We ran PBE+SOC on a sheet of GaSbSTe2 and found that its calculated band gap is 0.26 eV.